r²SCAN gives Ag2SrO2 in I41/amd a D_calc of 6.68 g cm⁻³ and a cohesive energy (E_coh) of 3.92 eV/atom.
r²SCAN gives Ca2Ge2O6(O2) in P-1 a D_calc of 3.42 g cm⁻³, an energy above the convex hull of competing phases of 78 meV atom⁻¹ and a cohesive energy (E_coh) of 4.93 eV/atom.